Computed values

Q: What does DFT (PBEsol) give for the band of the bend of CH bonded to two C and Hf (mixed with the C-C stretch of CH bonded to two C and Hf; the 4th highest in wavenumber of 6 such; 2 modes per cell) at the reacting site after the step Si-H* + HfCp(NMe2)3 → Si-Hf(C5H5)(NMe2)2* + HNMe2 on hydrogen-terminated silicon (100)-(2×1) with one hydrogen atom at each end of every dimer (cell area 1.2 nm²) (remark: the product may have lower forms)?
A: The ω_harm (intensity-weighted mean) is 1002 cm⁻¹.